Within PBEsol, GaPbTi2Zr2 in I4mm is found to have an incompressibility of 109 GPa.
Within PET-OMAD-S (machine-learned potential), In4BiSb2Se in I-42m (+1% biaxial strain in the (100) plane) is found to have a min. optical phonon freq. at Γ (imag. as negative) of 39.63 1/cm.